Computed values

[r²SCAN+rVV10] TiO2:Dy,H (rutile, 1 Dy_Ti + 1 H_i in 16 f.u.), lowest arrangement found, stress-free, space group P1 (remark: not checked against measurements; the rutile cell can't hold a distortion that may lower it): effective coordination number of Dy = 6, largest displacement of Dy from its ideal site = 0.13 Å, largest displacement of O from its ideal site = 0.34 Å, mean bond length of H = 0.980 Å, shortest bond of H = 0.980 Å, effective coordination number of H = 1